Computed values

NaPbYF6 [P4_2nm]
functional: DFT-r2SCAN
electron density of states mass: 4.0 m_e
effective density of conduction states at 300 K: 2e+20 per cm³
distance to the next conduction band: 0.00 eV
hole mass: 3.3 m_e
hole density of states mass: 12 m_e
effective density of valence states at 300 K: 1e+21 per cm³

Ca3Si4 [P6_3/m]
functional: DFT-r2SCAN
elastic constant (C11): 125 GPa
elastic constant (C12): 35.6 GPa
elastic constant (C13): 24.8 GPa
elastic constant (C33): 127 GPa
elastic constant (C44): 39.8 GPa